Simulation summary

r2SCAN meta-GGA run on tetragonal Al2Ir3Sc (No. 123) finished: total DOS at the Fermi energy calculated with SOC = 0.29 per eV per atom, cohesive energy including spin-orbit coupling = 6.08 eV per atom
r2SCAN+rVV10 run on rhombohedral NpLiBr6 (No. 148) finished: formation enthalpy = -1.40 eV per atom
r2SCAN meta-GGA run on hexagonal SrBa2Si6 (No. 191) finished: luminous transmittance T_lum for a 10 nm thin film = 67 %, hyperbolic bandwidth = 0.02 eV, average interband dielectric loss factor ε″ over the 800–2500 nm band = 26
r2SCAN+U run on triclinic CoCuP2O7 (No. 1) finished: effective mass of electrons at an angle of 28° to the crystallographic c axis = 4.9 mₑ, electron effective mass m* along a direction tilted 31° from the reciprocal axis a* = 15 mₑ
r2SCAN meta-GGA run on K2CaP2O7 (P21/c) finished: NN P–O separation = 1.51 angstrom, NN Ca–O separation = 2.30 angstrom, NN K–O separation = 2.77 angstrom
r2SCAN+rVV10 run on monoclinic Bi2Tl3SbSe6 (No. 12) finished: mean net atomic charge of Tl from Bader analysis = 0.55 e, mean net atomic charge of Bi from Bader analysis = 1.14 e, mean net atomic charge of Sb from Bader analysis = 1.02 e, mean net atomic charge of Se from Bader analysis = -0.82 e
r2SCAN meta-GGA run on monoclinic CsLaS2O8 (No. 14) finished: Cs 5p PDOS per atom integrated over occupied states = 6.0, Cs 5p-band center vs. VBM (occupied states) = -5.16 eV, La 5d PDOS per atom integrated over occupied states = 1.1, La 5d-band center vs. VBM (occupied states) = -3.61 eV, La 4f PDOS per atom integrated over occupied states = 0.2, La 4f-band center vs. VBM (occupied states) = -2.06 eV
r2SCAN meta-GGA run on tetragonal Co3MoTi4 (No. 123) finished: average Bader volume of Ti = 10.1 Å^3, average Bader volume of Mo = 20.0 Å^3, average Bader volume of Co = 17.1 Å^3
r2SCAN+rVV10 run on Na2Ag2PaTe4 (C2/m) finished: theoretical Eg = 0.68 eV
r2SCAN+rVV10 run on tetragonal GaZnSr4 (No. 123) finished: V/N = 36.7 Å^3/atom
r2SCAN meta-GGA run on cubic WTi (No. 227) finished: interband contribution to ε2 at 0.5 eV = 26, interband contribution to ε2 at 0.75 eV = 21, interband contribution to ε2 at 1 eV = 21, interband contribution to ε2 at 1.25 eV = 19, interband contribution to ε2 at 1.5 eV = 21, interband contribution to ε2 at 2 eV = 18
HSE06 hybrid DFT run on triclinic W2CuCaO8 (No. 2) finished: theoretical Eg = 3.61 eV
r2SCAN+U run on NaNi(SO4)F (C2/c) finished: Ni 3d PDOS per atom integrated over occupied states = 8.2, Ni 3d-band center vs. VBM (occupied states) = -2.06 eV, S 3p PDOS per atom integrated over occupied states = 1.2, S 3p-band center vs. VBM (occupied states) = -6.39 eV, O 2p PDOS per atom integrated over occupied states = 5.0, O 2p-band center vs. VBM (occupied states) = -3.10 eV
r2SCAN meta-GGA run on rhombohedral AuPt2Ni (No. 166) finished: interband contribution to ε2 at 0.5 eV = 47, interband contribution to ε2 at 0.75 eV = 53, interband contribution to ε2 at 1 eV = 43, interband contribution to ε2 at 1.25 eV = 33, interband contribution to ε2 at 1.5 eV = 28, interband contribution to ε2 at 2 eV = 18
HSE06 hybrid DFT run on cubic BiGa4As3 (No. 215) finished: theoretical Eg = 0.32 eV
r2SCAN meta-GGA run on Ca2RhPt3Si4 (P-4m2) finished: unscreened free-carrier plasma energy ħω_p = 4.20 eV, smallest principal value of unscreened ħω_p = 1.89 eV, first (lowest) plasmon energy = 18.00 eV, plasmonic FOM (−Re ε/Im ε) at 633 nm = 0.33, solar absorptance αs (opaque) = 38 %, luminous transmittance T_lum for a 10 nm thin film = 30 %
r2SCAN meta-GGA run on monoclinic Al7Mg5O16 (No. 10) finished: elastic stiffness constant C44 = 123 GPa, elastic stiffness constant C55 = 115 GPa, elastic stiffness constant C66 = 55.6 GPa, elastic stiffness constant C15 = 4.8 GPa, elastic stiffness constant C25 = -4.9 GPa, elastic stiffness constant C35 = -0.1 GPa
r2SCAN meta-GGA run on tetragonal Al8Co4Sr (No. 139) finished: Co quadrupolar coupling constant CQ (absolute value) = 22.5 MHz, highest Co NQR frequency = 4.42 MHz
r2SCAN meta-GGA run on trigonal TiZr3As2P2 (No. 156) finished: formation enthalpy = -1.42 eV per atom
HSE06 hybrid DFT run on hexagonal CuMgP (No. 189) finished: theoretical Eg = 0.20 eV
r2SCAN meta-GGA run on monoclinic LaSi5 (No. 12) finished: average Bader volume of La = 22.2 Å^3, average Bader volume of Si = 20.7 Å^3
GW (G0W0@r2SCAN) run on tetragonal Bi2YO4I (No. 123) finished: theoretical Eg = 2.71 eV
r2SCAN+rVV10 run on triclinic C13H12N2O (No. 2) finished: average Bader volume of C = 9.9 Å^3, average Bader volume of H = 6.0 Å^3, average Bader volume of O = 17.0 Å^3, average Bader volume of N = 14.0 Å^3
r2SCAN meta-GGA run on BaSr2Ca (Pmm2) finished: Ba 5p PDOS per atom integrated over occupied states = 6.0, centre of gravity of the occupied Ba 5p states with respect to the Fermi energy = -14.64 eV